Calculated properties

With PET-OMAD-S+D3(BJ) (machine-learned potential), we obtain for Li2Nb2Se3S in P3m1 (uniaxial ε_[11-20] = +3%, ε_⊥ = 0) a wavenumber of the lowest-lying optical phonon at the Brillouin zone centre (negative if imaginary) of 51.94 cm-1.

Calculations on Al2PtPd in P4/mmm with GGA-PBEsol yield a wavenumber of the lowest-lying optical phonon at the Brillouin zone centre (negative if imaginary) of 74.81 cm-1.